{"compound": "C₈H₂₀Cu₂I₂N₄S₄", "space_group": "P1̄", "system": "+0.75% equibiaxial strain in (010)", "method": "HSE06+D3", "calculated energy gap [eV]": 3.30}
{"compound": "BaRhO₆I", "space_group": "P312", "system": "P = 15 GPa", "method": "TASK", "calculated energy gap [eV]": 2.61}
{"compound": "Fe₃Co₆Ni₂Pd₄", "space_group": "Cm", "system": "Cm site ordering, fraction of unlike pairs = 67%", "method": "PBEsol", "calculated energy gap [eV]": 0.00}
{"compound": "NaLa2TlSe4", "space_group": "P2/m", "method": "HSE06", "calculated energy gap [eV]": 2.08}